Calculated properties

With PBE+D3(BJ), we obtain for BiSbTe3 (space group No. 10) a ΔHf of -0.2 eV atom⁻¹. Experimentally, GeS2 (phase not stated) has a formation enthalpy of -125.4 kJ/mol, or -0.4332 eV/atom (298 K). With r2SCAN+D3(BJ), we obtain for GeS2 (space group No. 72) (remark: doubtful: it includes the strain energy of another functional's geometry) a ΔHf of -0.4 eV atom⁻¹. With r²SCAN, we obtain for MoSi2C3 (space group No. 44) (remark: doubtful: it includes the strain energy of another functional's geometry) a ΔHf of 0.2 eV atom⁻¹. With MACE-MPA-0 (machine-learned potential), we obtain for Li3Al2GaO6 (space group P31m) a ΔHf of -2.4 eV atom⁻¹. In the lab, InSe (phase not stated) shows a formation enthalpy of -28 kcal/mol (298 K). Calculations on InSe (space group No. 58) with TPSS (remark: doubtful: it includes the strain energy of another functional's geometry) yield a ΔHf of -0.5 eV atom⁻¹. Calculations on Cd4ZnHgTe6 (space group No. 6) with r²SCAN yield a ΔHf of -0.5 eV atom⁻¹. Experimentally, CdCl2 (R-3m) has a formation enthalpy of -389 kJ/mol (298 K). Calculations on CdCl2 (space group No. 166) with PBEsol+D3(BJ) (remark: doubtful: it includes the strain energy of another functional's geometry) yield a ΔHf of -1.2 eV atom⁻¹. With r2SCAN+rVV10, we obtain for HfGe5N4O6 (space group No. 8) a ΔHf of -1.2 eV atom⁻¹. As measured, TiSi (Pnma) has a formation enthalpy of -39.2 kcal/mol (298 K). With RPBE, we obtain for FeB-type TiSi (remark: doubtful: it includes the strain energy of another functional's geometry) a ΔHf of -0.7 eV atom⁻¹. With GGA-PBE, we obtain for Na2BaSi4 (space group No. 46) a ΔHf of -0.2 eV atom⁻¹. Calculations on a sheet of Sb4SSe2Te3 (space group Cm) (1 layer) with PBE+D3(BJ) yield a ΔHf of -0.1 eV atom⁻¹. With GGA-PBEsol, we obtain for Ta3CN2 (space group Imm2) a ΔHf of -1.0 eV atom⁻¹.